{"compound": "rhombohedral CrSiTe3", "space_group": "R-3, No. 148", "system": "two-dimensional crystal, 2 layers", "method": "rev-vdW-DF2", "net moment [μB per atom]": 0.60}
{"compound": "monoclinic FeRbS2", "space_group": "C2/c, No. 15", "method": "GGA-PBEsol", "net moment [μB per atom]": 0.25}
{"compound": "HfMoNiTi", "system": "(110)-cut slab, about 9 Å thick, with Fe for the outermost Ni", "method": "r²SCAN", "remark": "doubtful", "net moment [μB per atom]": 0.23}
{"compound": "MnPdPt4", "space_group": "C2/m", "method": "r2SCAN+rVV10", "remark": "not the ground state", "net moment [μB per atom]": 0.78}
{"compound": "NiPd5Fe2", "space_group": "I4/mmm", "method": "GGA-PBEsol", "net moment [μB per atom]": 1.12}
{"compound": "monoclinic Co2Cu3Pt2", "space_group": "C2/m, No. 12", "method": "GGA-PBEsol", "net moment [μB per atom]": 0.54}
{"compound": "CaInLaZn", "system": "(110)-cut slab, about 8 Å thick, with Eu for the outermost Ca", "method": "GGA-PBEsol", "net moment [μB per atom]": 1.20}
{"compound": "trigonal I6KMnSb", "space_group": "P312, No. 149", "method": "HSE", "net moment [μB per atom]": 0.56}
{"compound": "hexagonal GaHf3Mn3Sb2", "space_group": "P-62m, No. 189", "method": "GGA-PBEsol", "net moment [μB per atom]": 0.85}
{"compound": "tetragonal CuFe2Ni3 (110)", "space_group": "P4/mmm, No. 123", "system": "3.5 Å film", "method": "r²SCAN", "net moment [μB per atom]": 1.46}
{"compound": "Fe4IrAl5", "system": "(110) film, about 8 Å thick, with Zn for the outermost Al", "method": "HSE", "net moment [μB per atom]": 1.10}
{"compound": "cubic Al3Mn4Zn", "space_group": "Im-3m, No. 229", "method": "GGA-PBEsol", "net moment [μB per atom]": 1.04}
{"compound": "tetragonal CdCoO2", "space_group": "P4/mmm, No. 123", "method": "HSE12s", "net moment [μB per atom]": 0.75}
{"compound": "orthorhombic Fe5Ir (010)", "space_group": "Cmmm, No. 65", "system": "4.3 Å film", "method": "r²SCAN", "net moment [μB per atom]": 2.77}
{"compound": "PdRh", "system": "(0001)-cut slab, about 9 Å thick ({0001} on the underlying hexagonal axes), with Ni for the outermost Pd", "method": "LDA", "net moment [μB per atom]": 0.38}
{"compound": "cubic Al2CoFe (110)", "space_group": "Fm-3m, No. 225", "system": "8.0 Å film", "method": "r²SCAN", "net moment [μB per atom]": 0.52}
{"compound": "hexagonal GeMnPt (11-20)", "space_group": "P-6m2, No. 187", "system": "10.6 Å film", "method": "r²SCAN", "net moment [μB per atom]": 1.38}
{"compound": "AgCu5Pt4", "system": "(101)-cut slab, about 8 Å thick ({501} on the underlying tetragonal axes), with Co for the outermost Cu", "method": "GGA-PBEsol", "net moment [μB per atom]": 0.15}
{"compound": "Ni2O4Si spinel", "method": "HSE", "net moment [μB per atom]": 0.57}
{"compound": "tetragonal Cu4NiRh (110)", "space_group": "P4/mmm, No. 123", "system": "3.6 Å film", "method": "r²SCAN", "net moment [μB per atom]": 0.31}
{"compound": "Heusler Pd2SnTb (110)", "system": "4.7 Å film", "method": "HSE", "net moment [μB per atom]": 1.55}
{"compound": "tetragonal Fe8Sn (001)", "space_group": "I4/mmm, No. 139", "system": "5.3 Å film", "method": "HSE", "net moment [μB per atom]": 2.65}
{"compound": "tetragonal Ni5Pt3 (110)", "space_group": "P4/mmm, No. 123", "system": "9.4 Å film", "method": "r²SCAN", "net moment [μB per atom]": 0.68}
{"compound": "gamma-MnO2", "space_group": "C2/m", "system": "(001) surface, 6.0 Å film", "method": "HSE", "remark": "not the ground state", "net moment [μB per atom]": 1.00}